Simulation summary

P63mc PbI2(0001) on F-43m InSb(111)A / r²SCAN+rVV10 with HSE06 band edges / valence band offset of PbI2 with respect to InSb: -2.48 eV / conduction band offset of PbI2 with respect to InSb: -0.494 eV
P42/mnm TiO2(100) on Pm-3m BaSnO3(100) / r²SCAN+rVV10 with HSE06 band edges / valence band offset of TiO2 with respect to BaSnO3: 0.204 eV / conduction band offset of TiO2 with respect to BaSnO3: 0.994 eV
MgBe2N2(10-11) (P-3m1)/InP(100) (F-43m) heterostructure / r²SCAN+rVV10 with HSE06 band edges / valence band offset of MgBe2N2 with respect to InP: -0.839 eV / conduction band offset of MgBe2N2 with respect to InP: 3.21 eV
BaCu2O2(001) (I4_1/amd)/Si(100) (Fd-3m) heterostructure, lattice match 2 / r²SCAN+rVV10 with HSE06 band edges / valence band offset of BaCu2O2 with respect to Si: -1.08 eV / conduction band offset of BaCu2O2 with respect to Si: 0.386 eV
BAs(110) (F-43m)/GdScO3(001) (Pnma) heterostructure / r²SCAN+rVV10 with HSE06 band edges (remark: 4f levels left out) / valence band offset of BAs with respect to GdScO3: 4.58 eV / conduction band offset of BAs with respect to GdScO3: 0.0502 eV
P63mc CdS(0001)A on R-3c Ga2O3(0001) / r²SCAN+rVV10 with HSE06 band edges / valence band offset of CdS with respect to Ga2O3: 1.46 eV / conduction band offset of CdS with respect to Ga2O3: -0.980 eV
I-42d AgGaS2(101) on F-43m InAs(110) / r²SCAN+rVV10 with HSE06 band edges / valence band offset of AgGaS2 with respect to InAs: -0.693 eV / conduction band offset of AgGaS2 with respect to InAs: 1.29 eV
R-3m RbLuSe2(0001) on P63/mmc Mg3BN3(10-10) / r²SCAN+rVV10 with HSE06 band edges / valence band offset of RbLuSe2 with respect to Mg3BN3: 2.33 eV / conduction band offset of RbLuSe2 with respect to Mg3BN3: 2.41 eV